DFT results

Crystal  Symmetry  Functional  Remark  Energy at which direct absorption first reaches 1 per micrometre [eV]  Computed E_onset − E_g [eV]  Energy at which direct absorption first reaches 10 per micrometre [eV]  Direct optical absorption coefficient α at λ = 589 nm [per μm]  Ideal solar cell efficiency η (thickness L = 0.5 μm, direct absorption) [%]
monoclinic YbSiF7  P2_1  r2SCAN shifted to the HSE06 gap  -  6.27  0.00  13.40  0.00  0.0
monoclinic Ce3LiNa2S6  C2/m  r2SCAN shifted to the HSE06 gap  -  2.86  0.02  5.24  0.00  5.7
orthorhombic Y2FrF7  Cmmm  r2SCAN shifted to the HSE06 gap+SOC  -  8.63  0.35  9.93  0.00  0.0
monoclinic TaKCl6  C2/c  r2SCAN+rVV10 shifted to the HSE06 gap  -  3.98  0.12  4.10  0.00  0.0
monoclinic Al6Ag2Sr7F34  C2/m  r2SCAN shifted to the HSE06 gap  -  7.47  2.15  8.74  0.00  0.0
DyTiO3Cl  C2/m  r2SCAN shifted to the HSE06 gap  4f levels left out  4.95  0.03  5.39  0.00  0.0
orthorhombic Ta2MnO6  Pbcn  r2SCAN+U shifted to the HSE06 gap  -  4.19  0.04  4.39  0.00  0.0
monoclinic CH6N5NaO3  C2/c  r2SCAN+rVV10 shifted to the HSE06 gap  -  5.04  0.03  5.37  0.00  0.0
rhombohedral Li2NaAsF6  R3  r2SCAN shifted to the HSE06 gap  -  6.89  0.06  6.92  0.00  0.0
rhombohedral MgPbAg2Cl6  R3  r2SCAN+rVV10 shifted to the HSE06 gap  -  4.62  0.21  5.10  0.00  0.0
monoclinic CoSr2SbO6  C2/m  r2SCAN+U shifted to the HSE06 gap  -  3.03  0.22  3.29  0.00  4.4
monoclinic ZnNa4TeO6  C2  r2SCAN shifted to the HSE06 gap  -  4.87  0.82  5.25  0.00  0.0
C12H19NO2  Cc  r2SCAN+rVV10 shifted to the HSE06 gap  -  6.35  0.00  6.36  0.00  0.0
LiYO2  Pnma  r2SCAN shifted to the HSE06 gap  -  6.55  0.20  6.90  0.00  0.0
orthorhombic Pa2NiO6  Pnnm  r2SCAN+U shifted to the HSE06 gap  -  4.59  0.04  4.90  0.00  0.0
CaPtF6  R-3  r2SCAN shifted to the HSE06 gap  -  5.04  0.08  7.45  0.00  0.0
monoclinic RbOH·3H2O  P2_1/c  r2SCAN+rVV10 shifted to the HSE06 gap  -  6.69  0.27  7.73  0.00  0.0
NaTaSiO5  C2/c  r2SCAN shifted to the HSE06 gap  -  5.68  0.19  5.98  0.00  0.0
monoclinic MnK2PO3F4  P2_1/c  r2SCAN+U shifted to the HSE06 gap  -  4.88  1.14  5.00  0.00  0.0
monoclinic CrTlK2Cl6  P2_1/c  r2SCAN+U+rVV10 shifted to the HSE06 gap  -  3.40  0.02  3.42  0.00  1.5
triclinic C16H16O4S  P-1  r2SCAN+rVV10 shifted to the HSE06 gap  -  2.91  0.06  2.95  0.00  5.5
tetragonal SnCrF4  I4_1md  r2SCAN+U shifted to the HSE06 gap  -  3.52  0.05  3.66  0.00  1.1
rhombohedral FeLiNa3H6  R-3m  r2SCAN shifted to the HSE06 gap  -  3.91  0.36  5.56  0.00  0.2
monoclinic NbCoAcO6  C2  r2SCAN+U shifted to the HSE06 gap  -  3.17  0.10  3.40  0.00  2.9
triclinic AlBiBr6  P-1  r2SCAN shifted to the HSE06 gap+SOC  -  2.90  0.06  3.18  0.00  5.8
C5H11NO2S  C2/c  r2SCAN+rVV10 shifted to the HSE06 gap  -  5.61  0.58  6.94  0.00  0.0
C10H16Li4N2O10  P-1  r2SCAN+rVV10 shifted to the HSE06 gap  -  6.14  0.05  7.54  0.00  0.0
monoclinic C12H17OP  P2_1  r2SCAN+rVV10 shifted to the HSE06 gap  -  5.12  0.07  5.30  0.00  0.0
C6H7BrClN  P-1  r2SCAN+rVV10 shifted to the HSE06 gap  -  4.93  0.18  4.99  0.00  0.0
tetragonal Ca2SeF2  I4/mmm  r2SCAN shifted to the HSE06 gap  -  4.10  0.43  4.37  0.00  0.0
triclinic NbTi3AlCa5Si5O25  P-1  r2SCAN shifted to the HSE06 gap  -  4.84  0.18  5.04  0.00  0.0
α-UNa2O4  -  r2SCAN shifted to the HSE06 gap+SOC  -  3.68  0.11  4.52  0.00  0.6